Simulation summary

ordered Hf₀.₅Zr₀.₅O₂ in Pc, Ga substituting for Hf complexed with Y substituting for Hf (GaHf–YHf), polar orthorhombic phase, Hf and Zr in alternate (001) planes, charge -1, spin 1/2, about C1 symmetry, nucleus: O with 1 Zr at 2.06 Å, 1 Hf at 2.10 Å and 1 Y at 2.15 Å, 2.92 Å from the atom with the most spin | r2SCAN on HSE06 geometries (remark: a lower, rearranged state exists) | ¹⁷O quadrupole coupling constant 1.48 MHz | ∫(ρ↑ − ρ↓) dV over the atom's Voronoi cell 0.027 electrons
monoclinic HfO₂, Ti substituting for Hf complexed with interstitial N (Ti_Hf–Nᵢ), charge 0, spin 1/2, about C1 symmetry, nucleus: O with 1 Ti at 2.04 Å and 2 Hf at 2.04 Å, 2.61 Å from the atom with the most spin | hybrid DFT (HSE06) (remark: this charge is never the stable one; the sign means little, as η is near 1) | ¹⁷O quadrupole coupling constant -1.38 MHz | EFG asymmetry parameter η 0.94
bixbyite Y₂O₃, Ca substituting for Y complexed with Si substituting for Y (CaY–SiY), charge -1, spin 1/2, on the Y site with 6 O at a mean 2.28 Å and the Y site with 6 O at a mean 2.28 Å, about C1 symmetry, nucleus: O with 4 Y at 2.21 to 2.30 Å, 4.18 Å from the atom with the most spin | PBEsol on HSE06 geometries (remark: this charge is never the stable one; the sign means little, as η is near 1) | ¹⁷O quadrupole coupling constant 0.85 MHz
HfSiO4 in I41/amd, La on Hf's site next to La on Hf's site, charge -1, spin 1/2, about C2h symmetry, nucleus: O with 1 Si at 1.61 Å, 1 Hf at 2.16 Å and 1 La at 2.27 Å, 4.18 Å from the atom with the most spin, mean of 2 alike | DD-PBE0 on HSE06 geometries (remark: the sign means little, as η is near 1) | ¹⁷O quadrupole coupling constant -2.59 MHz